First-principles data

formula, space group, system, theory, remark, result
hexagonal V₂SiN₂S₂, No. 187, "(112̄0) surface plane, 7.5 Å film", PET-MAD-S 1.6 (machine-learned potential), -, surface formation energy 1.49 J/m^2
monoclinic Sr₂GeO₄, No. 14, "S_O (site 1 of 4), 1 in 16", MACE-MPA-0 (machine-learned potential), -, substitution energy 2.78 eV
hexagonal Ga₂Ni₄TiSc, No. 187, "neutral V_Sc, 32-atom cell, from the pure elements", PBEsol, -, E_f 4.29 eV
tetragonal NiRb₂H₄, No. 139, "(100) surface plane, 8.8 Å film", GAM, -, surface formation energy 0.24 J/m^2
tetragonal InNi₅V, No. 123, -, OFR2, -, density of states within about 0.4 eV of the Fermi energy 0.719 states/eV per atom
triclinic Zr₅C₃Sn₂, No. 2, -, MS-PBEl, -, density of states within about 0.4 eV of the Fermi energy 0.293 states/eV per atom
monoclinic Ga₂ZnBa₈, No. 12, -, r2SCAN, -, a-axis lattice constant 21.04 Å; unit-cell edge length b 5.842 Å; lattice parameter c 8.099 Å; density 4.536 g/cm^3; mean nearest-neighbour distance 3.439 Å; β angle of the conventional unit cell 106.6 °
CaIn2Bi2, P63/mmc, "La substituting for Ca, 1 in 6", PBEsol, doubtful, substitution energy 0.04 eV